Computed values

SevenNet-0 (machine-learned potential) gives tetragonal CsCuF3 (space group P4/mbm, no. 127) a V/N of 17 Å^3/atom.
HSE06 predicts that Au2AgIn2Sn (space group P-4m2) has a V/N of 23 Å^3/atom.
PBEsol gives hexagonal Ga3Ir2RhZr3 (space group P-62m, no. 189) a V/N of 17 Å^3/atom.
PET-MAD-S 1.6 (machine-learned potential) predicts that hexagonal SSc8 (space group P-62m, no. 189) has a V/N of 23 Å^3/atom.
r2SCAN predicts that trigonal F2HNa3 (space group P-3m1, no. 164) has a V/N of 13 Å^3/atom.
HSE06 gives orthorhombic InPbRu (space group Imma, no. 74) a V/N of 22 Å^3/atom.
PET-OMAD-S (machine-learned potential) gives orthorhombic Ag2CaGeS4 (space group I222, no. 23) a V/N of 21 Å^3/atom.
MACE-MPA-0+D3(BJ) (machine-learned potential) gives monoclinic Mo3S2Se4 (space group Cm, no. 8) a V/N of 19 Å^3/atom.
MACE-MPA-0 (machine-learned potential) gives tetragonal AlAu5Mn (space group P4/mmm, no. 123) a V/N of 18 Å^3/atom.
r2SCAN+D3(BJ) predicts that rhombohedral AsSn (space group R3m, no. 160) has a V/N of 29 Å^3/atom.
r2SCAN+rVV10 gives tetragonal AlCuNi2 (space group I4/mmm, no. 139) a V/N of 11 Å^3/atom.
r2SCAN gives Au4InPbSb2 (space group Fmmm) a V/N of 24 Å^3/atom.
PET-MAD-S 1.6 (machine-learned potential) gives Au10ZnAgSb2 (space group I4/mmm) a V/N of 20 Å^3/atom.
PBEsol gives Sr4Al2Ge2AsP (space group Pm) a V/N of 28 Å^3/atom.
rigid-ion Morse (force field) gives BaSrMgSi2O7 (space group P21) a V/N of 15 Å^3/atom.
PBEsol predicts that orthorhombic Br2I2K2Pt (space group Cmmm, no. 65) has a V/N of 36 Å^3/atom.